Calculated properties

| compound | system | theory | remark | result |
|---|---|---|---|---|
| reaction SiH₂I₂* → SiHI₂* + H* on Ni-terminated δ-Ni₂Si(100) (b < a < c) with 22.9 Ni per nm² preadsorbed | 1.05 nm² cell | r2SCAN+rVV10//rev-vdW-DF2 | the same calculation in rev-vdW-DF2 missed its lab check on clean surfaces' barriers; may include the slab's own magnetism; an adsorbed state may be short-lived; the saddle is mainly another motion than the bond's breaking; further bonds break past the saddle | reverse activation barrier from the separately adsorbed products 2.07 eV |
| H abstraction from NH₃* forming NH₂* and H* on Mo(110) functionalized with 2.3 acac per nm² | 1.75 nm² cell, acac: acetylacetonate | r2SCAN+rVV10//rev-vdW-DF2 | the same calculation in rev-vdW-DF2 missed its lab check on clean surfaces' barriers; the layer rearranges into a lower form than its reference; the layer has a lower arrangement that the search missed | reverse activation barrier from the separately adsorbed products 1.59 eV |
| the reaction SiHCl3* → SiHCl2* + Cl* on Ru/Si-terminated CsCl-type RuSi(110) precovered with 7.2 Cl per nm² | 0.97 nm² cell | rev-vdW-DF2 | this method missed its lab check on clean surfaces' barriers; the layer rearranges into a higher form than its reference, and a lower one may exist; an adsorbed state may be short-lived; the surface itself rearranges; DFT didn't follow the whole path | reverse activation barrier from the separately adsorbed products 1.31 eV |
| surface reaction HCOOH* → HCO* + OH* on Ru(101̄5) precovered with 1.8 (EtCp)/nm² | 1.69 nm² cell | optB88-vdW//rev-vdW-DF2 | the same calculation in rev-vdW-DF2 missed its lab check on clean surfaces' barriers | reverse activation barrier from the separately adsorbed products 1.26 eV |
| H transfer to the surface (SiH₂Cl₂* → SiHCl₂* + H*) on the Si-terminated Mo₃Si(110) slab with a preadsorbed F layer of 14.8 atoms nm⁻² | 1.35 nm² cell | rev-vdW-DF2 | this method missed its lab check on clean surfaces' barriers; the surface itself rearranges; the layer rearranges into a higher form than its reference, and a lower one may exist; the layer rearranges into a lower form than its reference; the layer has a lower arrangement that the search missed; counts from the reactant's rearranged layer; may include a further rebuilding of the surface | reverse activation barrier from the separately adsorbed products 1.58 eV |
| the reaction CoH(PF3)4* → Co(PF3)4* + H* on Co/Si-terminated CoSi(100) precovered with 5.1 P per nm² | 1.56 nm² cell | rev-vdW-DF2 | this method missed its lab check on clean surfaces' barriers; the surface itself rearranges | reverse activation barrier from the separately adsorbed products 0.51 eV |
| the reaction Si3H8* → SiH3SiH2* + SiH3* on Ni/Si-terminated NiSi(111) precovered with 1.9 acac per nm² | 1.54 nm² cell, acac: acetylacetonate | RPBE//rev-vdW-DF2 | the surface itself rearranges; only an estimate, as no saddle converged | reverse activation barrier from the separately adsorbed products 2.49 eV; energy of the transition state relative to the gas-phase reactant 2.06 eV |
| surface reaction AlH(CH₃)₂(a) → AlH(CH₃)(a) + CH₃(a) on Al-terminated Al₃Ti(110) with Cl preadsorbed at 10.0 atoms nm⁻² | 1.4 nm² cell | optB88-vdW//rev-vdW-DF2 | the same calculation in rev-vdW-DF2 missed its lab check on clean surfaces' barriers; the surface itself rearranges; the layer rearranges into a lower form than its reference; an adsorbed state may be short-lived; the layer has a lower arrangement that the search missed; may include a further rebuilding of the surface; only an estimate, as no saddle converged | reverse activation barrier from the separately adsorbed products 0.07 eV |
| reaction Si3H8* → SiH3SiHSiH3* + H* on Si-terminated PtSi(011) (axes b < a < c) precovered with 3.8 CH2CHCH2 per nm² | 1.58 nm² cell | RPBE//rev-vdW-DF2 | - | reverse activation barrier from the separately adsorbed products 2.22 eV; energy of the transition state relative to the gas-phase reactant 2.41 eV; energy of the transition state less that on the clean surface, both relative to the gas 1.92 eV |
| dissociation of adsorbed Si₂H₆ into 2 SiH₃* on Si-terminated tetragonal MoSi₂(112) precovered with 16.9 F atoms nm⁻² | 1.24 nm² cell | r2SCAN+rVV10//rev-vdW-DF2 | the same calculation in rev-vdW-DF2 missed its lab check on clean surfaces' barriers; the surface itself rearranges; the layer rearranges into a higher form than its reference, and a lower one may exist; the layer has a lower arrangement that the search missed; may include a further rebuilding of the surface; only an estimate, as no saddle converged | reverse activation barrier from the separately adsorbed products 3.54 eV |
| dissociation of adsorbed Si₃H₈ into adsorbed SiH₃SiH₂ and SiH₃ on the Si-terminated (111) surface of C54 TiSi₂ carrying 3.7 N(CH₃)₂ per nm² | 1.36 nm² cell | r2SCAN+rVV10//rev-vdW-DF2 | the same calculation in rev-vdW-DF2 missed its lab check on clean surfaces' barriers; the layer rearranges into a higher form than its reference, and a lower one may exist; a lower path, on which other bonds change too, may exist | reverse activation barrier from the separately adsorbed products 1.48 eV |
| decomposition of surface-bound CH₃C(O)CHC(CH₂)O to surface-bound CH₃C(O)CHCCH₂ and O on Si-terminated IrSi(011) (b < a < c) bearing an Si precoverage of 15.3 per nm² | 1.57 nm² cell | rev-vdW-DF2 | this method missed its lab check on clean surfaces' barriers; the surface itself rearranges; the barrier may be too high, as the path starts above the reactants' lowest state; the layer is metastable | reverse activation barrier from the separately adsorbed products 2.07 eV |
| Cl transfer to the surface (Al(CH₃)₂Cl* → Al(CH₃)₂* + Cl*) on the Al-terminated Al₃Ta(110) slab with a preadsorbed C layer of 8.6 atoms nm⁻² | 1.4 nm² cell | r2SCAN+rVV10//rev-vdW-DF2 | the same calculation in rev-vdW-DF2 missed its lab check on clean surfaces' barriers; the surface itself rearranges; the layer rearranges into a higher form than its reference, and a lower one may exist; the layer rearranges into a lower form than its reference; the layer has a lower arrangement that the search missed; may include a further rebuilding of the surface; further bonds break past the saddle | reverse activation barrier from the separately adsorbed products 1.16 eV |
| surface reaction SiHCl₃(ad) → SiCl₃(ad) + H(ad) on the Si termination of tetragonal WSi₂(112) in the presence of preadsorbed Si (14.5 atoms per nm²) | 1.24 nm² cell | optB88-vdW//rev-vdW-DF2 | the same calculation in rev-vdW-DF2 missed its lab check on clean surfaces' barriers; the surface itself rearranges; the search may have missed a lower arrangement of the layer | reverse activation barrier from the separately adsorbed products 2.40 eV |
| the reaction H2O2* → OOH* + H* on Ir(111) precovered with 2.9 CH2CHCH2 per nm² | 1.03 nm² cell | rev-vdW-DF2 | this method missed its lab check on clean surfaces' barriers; an adsorbed state may be short-lived | reverse activation barrier from the separately adsorbed products 0.66 eV |
| decomposition of Al(CH₃)₃* to Al(CH₃)₂* + CH₃* on CH₃-covered Al/Co-terminated CoAl(110) at 6.6 CH₃/nm² | 0.91 nm² cell | rev-vdW-DF2 | this method missed its lab check on clean surfaces' barriers; the layer rearranges into a higher form than its reference, and a lower one may exist; an adsorbed state may be short-lived; only an estimate, as no saddle converged; DFT didn't follow the whole path | reverse activation barrier from the separately adsorbed products 1.62 eV |
| the reaction Ta(Cp)* → Ta* + (Cp)* on Si-terminated TaSi2(10-12) precovered with 15.7 Si per nm² | 1.53 nm² cell | rev-vdW-DF2 | this method missed its lab check on clean surfaces' barriers; the surface itself rearranges; the layer rearranges into a lower form than its reference; an adsorbed state may be short-lived; the layer has a lower arrangement that the search missed; the layer is metastable; DFT didn't follow the whole path | reverse activation barrier from the separately adsorbed products 2.31 eV |
| the reaction dmap* → CH3N(CH3)CH2C(CH3)O* + H* on Al/Ni-terminated NiAl(110) precovered with 6.4 O per nm² | 0.94 nm² cell, dmap: 1-dimethylamino-2-propoxide | rev-vdW-DF2 | this method missed its lab check on clean surfaces' barriers; the surface itself rearranges; the layer rearranges into a higher form than its reference, and a lower one may exist; the barrier may be too high, as the path starts above the reactants' lowest state; the search may have missed a lower arrangement of the layer | reverse activation barrier from the separately adsorbed products 0.68 eV |
| the reaction CH3C(CH2)N* → CH3CN* + CH2* on Si-terminated CoSi2(111) precovered with 5.4 N per nm² | 1.12 nm² cell | r2SCAN+rVV10//rev-vdW-DF2 | the same calculation in rev-vdW-DF2 missed its lab check on clean surfaces' barriers; the surface itself rearranges; the layer rearranges into a lower form than its reference; the layer has a lower arrangement that the search missed; the barrier may be too high, as the path starts above the reactants' lowest state; may include a further rebuilding of the surface; the layer is metastable | reverse activation barrier from the separately adsorbed products 1.29 eV |
| CO₂* → CO* + O* elementary reaction on Al-terminated RuAl ((100) facet) with a CO precoverage of 11.2 per nm² | 1.07 nm² cell | rev-vdW-DF2 | this method missed its lab check on clean surfaces' barriers; the layer rearranges into a higher form than its reference, and a lower one may exist | reverse activation barrier from the separately adsorbed products 0.12 eV; energy of the transition state relative to the gas-phase reactant 0.85 eV |
| reaction Al(CH3)3* → Al(CH3)2* + CH3* on Al-terminated θ-CuAl2(001) precovered with 2.2 Me-amd per nm² | 1.83 nm² cell, Me-amd: N,N'-dimethylacetamidinate | RPBE//rev-vdW-DF2 | the layer has a lower arrangement that the search missed | reverse activation barrier from the separately adsorbed products 0.76 eV; energy of the transition state relative to the gas-phase reactant 0.92 eV |
| surface step SiH₄* + Cl* → SiH₃* + HCl* on the Si-terminated NiSi₂(111) surface carrying 9.5 preadsorbed Cl per nm² | 1.15 nm² cell | RPBE//rev-vdW-DF2 | the surface itself rearranges; the layer rearranges into a higher form than its reference, and a lower one may exist; the barrier may be too high, as the path starts above the reactants' lowest state | reverse activation barrier from the separately adsorbed products 2.91 eV |